DFT results

GGA-PBE run on CeScS2 (Fd-3m, cubic) finished: maximum local magnetic moment = 0.59 μB, saturation magnetization = 0.00 T, magnitude of the spin polarisation of the Fermi-level density of states = 0.0 %, energy advantage of parallel spin alignment over the best alternative arrangement = -1 meV per magnetic atom
GGA-PBE run on Na2LuIO6 (Pc) finished: net magnetic moment μ = 0.00 Bohr magnetons per atom
r²SCAN+D4 run on As3PO2S4 (P21/m, monoclinic) finished: volume per atom = 22.9 Å³ per atom
r2SCAN meta-GGA run on GaCrF6 (R-3) finished: theoretical density = 4.22 g/cm^3, energy relative to competing phases = 2 meV per atom, cohesion energy = 4.45 eV/atom
r²SCAN+rVV10 run on Mg8O7(OH)2 (P-1, triclinic) finished: theoretical density = 3.36 g/cm^3, energy relative to competing phases = 41 meV per atom
r2SCAN meta-GGA run on sodium trifluoromanganate (P1, triclinic) finished: theoretical density = 3.41 g/cm^3, cohesion energy = 4.30 eV/atom; vs experimental value: NaMnF3 (Pnma): density 3.492 g/cm³ (X-ray density)
r2SCAN meta-GGA run on YbCuP (P63/mmc, hexagonal) finished: bulk modulus = 91 GPa
an optimally tuned hybrid (PBE-based) run on MgIn2Se4 (Fd-3m) finished: tuned fraction of short-range exact exchange = 28.5 %, ⟨r²⟩ − ⟨r⟩² of the Wannier function used for tuning = 2.81 Å²